First-principles data

compound & system & method & mean length of its F-Mg bonds to the surface (before the kick) [Å] & Bader charge of the kicked F (before the kick) [e] & mean Bader charge of the Mg bonded to it (before the kick) [e] \\
\hline
initially bare MgO(100), then modified (O replaced by 2 F: 0.7 per nm²) & recoil ejection of F from the surface, kick along the outward normal to the F atom, which has 5 F-Mg bonds to the surface and lies 1.86 Å below the highest atom, 1.41 nm² cell at 0 K & DFT-r2SCAN & 2.16 & -0.92 & 1.68 \\